| Crystal | Theory | Remark | Result |
|---|---|---|---|
| Al(001)/N-ended TaN(10−12) (tungsten carbide type) interface | r2SCAN+rVV10 | - | interlayer distance at the interface 1.11 angstrom |
| monolayer ZrSe3 on V(110) | r2SCAN+rVV10 | the sheet didn't stay whole | work of separation without relaxation 4.930 J m-2; equilibrium interlayer distance deq 1.942 angstrom; work function Φ of the contact 4.931 eV; sheet-induced vacuum level shift 0.411 eV |
| hexagonal WSe2(0001) on rhombohedral GeTe(11-20) | r2SCAN+rVV10 | - | work of separation (WoS) 0.29 J m-2; shortest interatomic distance across the interface 3.58 angstrom; interfacial dipole energy -0.03 eV |
| trigonal Ge2Sb2Te5(0001) covered by hexagonal MoTe2(0001) | r2SCAN+rVV10 with HSE06 band edges | - | barrier height for holes going from the film to the substrate -0.60 eV; barrier height for electrons going from the substrate to the film 0.27 eV |
| tetragonal BaSrTi2O6(110) [perovskite (100)] covered by orthorhombic CaTiO3(010) | r2SCAN+rVV10 with HSE06 band edges | - | barrier height for holes going from the film to the substrate -0.38 eV; barrier height for electrons going from the substrate to the film 0.24 eV |
| hexagonal TaB2(10-11)/rock-salt NiO(100) stack | r2SCAN+rVV10 with HSE06 band edges | this method failed a lab check: a barrier's change between two metals on one substrate | Schottky barrier Φn 2.68 eV; Schottky barrier Φp 1.94 eV |
| interface of AlxGa1−xAs (x = 0.25) with AlAs1−xSbx (x = 0.1875) (substrate: GaAs(001)) | HSE06 + spin-orbit coupling | - | barrier height for electrons going from the first layer to the second layer -0.127 eV; barrier height for holes going from the first layer to the second layer 0.039 eV; calculated bandgap of the first layer 1.623 eV; calculated bandgap of the second layer 1.535 eV |
| MoN on AlGaAs2(001) | r2SCAN with HSE06 band edges | this method failed a lab check: a barrier's change between two contacts on one III–V crystal; this method failed a lab check: a barrier's change between two nitrides or other such compounds on Si or Ge | Schottky barrier Φn 1.39 eV; Schottky barrier Φp 0.35 eV |
| interface of PbHfO3 with BaxPb1−xSnO3 (x = 0.5) (substrate: PbHfO3(001)) | a dielectric-dependent hybrid + spin-orbit coupling | - | barrier height for holes going from the first layer to the second layer 0.869 eV; calculated bandgap of the first layer 3.484 eV; calculated bandgap of the second layer 3.017 eV |
| amorphous Tm0.8Ta0.2O1.7 on 4H-SiC | r2SCAN with hybrid band edges | a learned potential made the glass; this method failed a lab check: barrier for electrons; 4f levels left out | conduction band discontinuity (barrier for electrons) 0.393 eV |
| tetragonal Mo5Si3(100) on tetragonal PtS(101) | r2SCAN+rVV10 | this method failed a lab check: work of separation | work of separation (WoS) 2.58 J m-2 |
| hexagonal NbN(10-10)/cubic Cu3NbSe4(100) stack | r2SCAN+rVV10 with HSE06 band edges | this method failed a lab check: a barrier's change between two metals on one substrate | Schottky barrier Φn 1.71 eV; Schottky barrier Φp 0.44 eV |